Crystal & Case & Theory & Remark & Result \\
\hline
OH-terminated amorphous TiO2 (4.1 OH nm⁻²) & reaction [C5H5N]H* + Hf(NMe2)4 → [C5H5N]Hf(NMe2)3* + HNMe2 (Hf(NMe2)4 = tetrakis(dimethylamido)hafnium) at a full inhibitor layer of pyridine (bound by pyridine + H* → C5H6N*; 1.4 per nm²), surface cell area 1.46 nm² & r2SCAN+rVV10 & one patch of a glass that a learned potential made; the reference layer relaxed to a lower form & q_Bader of the reacting H atom at the transition state 0.43 e; q_Bader of the reacting Hf atom at the transition state 2.49 e \\
β-Si3N4(0001) surface with 6.0 NH2/nm² and 6.0 NH/nm² & reaction N-H* + AlMe2(OiPr) → N-AlMe2* + iPrOH (first ligand exchange), cell area 1.50 nm² & rev-vdW-DF2//r2SCAN+rVV10 & not checked against measurements & initial-state adsorption energy ΔE_ads (negative if energetically favourable) -1.64 eV; energy of reaction ΔE_r (reactants and products both separated) 0.24 eV; E(separated products) − E(separated reactants) at the best site found -0.08 eV; energy change on going from infinitely separated reactants to surface-bound products, before any desorb -0.89 eV; ΔE_des (gaseous product) 1.13 eV \\
amorphous In-Ga-Zn oxide (In:Ga:Zn = 2:3:1) & O atom (of a hydroxyl; neighbours Zn at 2.02 Å (which has 5 O), In at 2.29 Å (5 O), In at 2.34 Å (4 O); H at 0.985 Å; 0.99 Å from the defect) at interstitial H (charge -1; as a hydroxyl; nearest metals Zn at 2.4 Å, In at 2.5 Å, In at 2.5 Å, In at 2.6 Å and In at 2.9 Å) & DFT (r2SCAN) & not checked against measurements; a learned potential made the glass; metals trap two of the electrons, and in HSE06 such forms are almost never as stable as charge +1; includes a lasting rearrangement of the glass; without the cell's charged background, about 0.2 eV higher per unit of positive charge; with the core hole its sign may differ & initial-state O 1s core-level shift (CLS) from the mean O binding energy in the defect-free film -0.04 eV; initial-state O 1s core-level shift (CLS) from the same atom's binding energy in the pristine structure 0.41 eV \\
amorphous InGaZnO4 generated with a cooling rate of 270 K/ps & In atom (bonded to 5 O; 2.80 Å from the defect) at interstitial H (charge -1; as H on metal; nearest metals In at 1.8 Å, In at 2.8 Å, Zn at 3.1 Å, Ga at 3.1 Å and Zn at 3.3 Å) & DFT (r2SCAN) & not checked against measurements; a learned potential made the glass; usually not the lowest form at this charge; without the cell's charged background, about 0.2 eV higher per unit of positive charge; with the core hole its sign may differ & initial-state In 1s core-level shift (CLS) from the mean In binding energy in the defect-free film 0.41 eV; initial-state In 1s core-level shift (CLS) from the same atom's binding energy in the pristine structure 0.11 eV \\
α-cristobalite SiO2(101) with 4.9 Q³ silanols/nm² & N atom (in a molecule with no bond to the surface; bonded to H, C and Si; accepting an H bond from O, donating an H bond to O; one of 2 alike) of intact adsorbed SiH2(NHtBu)2, coverage = 0.61/nm2 & r2SCAN ΔSCF on r2SCAN+rVV10 geometries & its lab check passed, but had no case like this & N 1s core-electron binding energy (CEBE) from the adsorbate-free substrate's vacuum level on a scale anchored to one measured line 404.15 eV \\
gas-phase bond fission of RuHF3 yielding RuHF2 + F & - & PBE0-D3(BJ)//ωB97X-D3(BJ) & not checked against measurements; a ground state's spin is unsure & dissociation energy at 0 K 3.03 eV \\
dissociative (e,2e) reaction of gas-phase PbOCl leading to neutral PbCl and the O⁺ ion & - & CCSD(T)//ωB97X-D3(BJ) & not checked against measurements & minimum energy thermochemically required for the reaction at 0 K 16.12 eV \\
the aqueous cleavage of the Zr-O bond of Zr(OH)3-OZr(OH)3 (a cluster model of ZrO2) by OH⁻ & 3 further explicit waters, etchant at 1 mol/L, hydrolysis & r2SCAN-D4/SMD//B3LYP-D4 & this method missed its lab check; includes the metal's uptake of water; the metal may hold too few waters; forms with a further bridge, which can be much lower, were left out & G(reactant complex) − G(separated reactants) at 25 °C -86.2 kJ mol⁻¹; ΔG_TS relative to the free reactants for Zr–O bond scission at 25 °C -45.8 kJ mol⁻¹; G(product complex) − G(separated reactants) at 25 °C -69.2 kJ mol⁻¹ \\
Ru (0001), bare & reaction [C2H5O]* + Hf(NMe2)4 → NMe2* + [C2H5O]Hf(NMe2)3 (Hf(NMe2)4 = tetrakis(dimethylamido)hafnium) at a full inhibitor layer of ethanol (bound by EtOH → C2H5O* + ½ H2; 5.7 per nm²), less one molecule per cell,, surface cell area 1.57 nm² & r2SCAN+rVV10 & not checked against measurements; from a constrained structure, not a true saddle; the top may be a constrained point on the way into the layer & TS energy relative to separated reactants 0.77 eV \\
amorphous Ta60Si15N25 & melt-quenched & DFT (PBEsol) & a learned potential made the glass & volumetric mass density 13.5 g/cm^3 \\
cleavage of adsorbed SiF3N(CH3)2 into adsorbed SiF2N(CH3)2 and one F adatom on the Si-terminated (021) face of TiSi2 in the C49 structure (lattice constants ordered a < c < b) & - & rev-vdW-DF2 & not checked against measurements & ΔE of reaction with adsorbates at infinite separation -0.37 eV \\
the Σ3 (7 7 -11)/(-5 -5 13)[1-10] asymmetric tilt grain boundary in fcc Ir & - & PBEsol with spin–orbit coupling + Landauer transport & the same calculation in r2SCAN missed its lab check & RA 0.663 fΩ m²; R̄ (incident from (7 7 -11) grain) 54.9 %; R̄ (incident from (-5 -5 13) grain) 56.4 %; area-normalised Landauer conductance, G/A 0.8395 ×10¹⁵ S/m² \\